DFT results

Al2Te3 (Cc, No. 9), temperature: 300, mass of: Al, mass: 67.0; Boltzmann equation in r²SCAN+rVV10, with Al's mass set to 67; orientation-averaged phonon thermal conductivity at 300 K from the Boltzmann transport equation using r²SCAN and a modified mass for one element: 2.99 W/(m K); largest eigenvalue of κ_lat (r2SCAN, phonon BTE, T = 300 K, one element's mass altered): 3.80 W/(m K); minimum over directions of the lattice thermal conductivity κl at 300 K from r2SCAN Boltzmann transport with mass substitution on one element: 2.52 W/(m K); κL,max/κL,min at 300 K (r²SCAN, BTE, mass of one element modified): 1.51; κ_lat (avg., isotopically pure, 300 K, r2SCAN-BTE, mass of one element modified): 3.03 W/(m K); average frequency-normalised phonon broadening at 300 K from Boltzmann transport in r2SCAN with a modified mass for one element: 1.02 %